Simulation summary

r²SCAN predicts that the (P_N–Li_Ga) defect complex in wurtzite gallium nitride (No. 186) (charge -2, C3v symmetry, local vibrational mode: the 4th highest of 7, mostly of atoms other than the defect's Li, in a phonon gap) has a fraction of the mode's kinetic energy on an N atom 1.99 Å from the defect's Li (largest fraction among 3 such atoms) of 0.26, a fractional contribution to the mode's kinetic energy from the 2nd largest contributor of 3 nitrogen atoms 1.99 Å from the defect's lithium of 0.22, a proportion of the vibrational mode's kinetic energy carried by an N neighbour 1.99 Å away from the Li of the defect (3rd greatest share of 3 such neighbours) of 0.21 and a kinetic energy distribution (KED) fraction for one phosphorus atom 2.22 Å from the defect's lithium of 0.07.

r²SCAN gives the (P_Si–C_Si) defect complex in 3C-silicon carbide (No. 216) (3C polytype, charge +1, Cs symmetry, local vibrational mode: the 3rd highest of 6, mostly of atoms other than the defect's C and P, in a phonon gap) a fraction of the mode's kinetic energy on one C atom 1.67 Å from the defect C (larger fraction of 2 such atoms) of 0.19, a kinetic energy distribution (KED) fraction of the mode for C at 1.67 Å from the defect C (lower-share atom of 2) of 0.18, a squared amplitude of the mode's normalized mass-weighted eigenvector on one C atom 1.69 Å from the defect's C of 0.10, a fraction of the mode's kinetic energy on a C atom 1.81 Å from the defect's P atom (larger fraction of 2 such atoms) of 0.08, a squared amplitude of the normalised mass-weighted eigenvector on a C atom 1.81 Å from the defect P, smaller of 2 such values of 0.06 and a mode KE fraction on one nearby C of 0.04.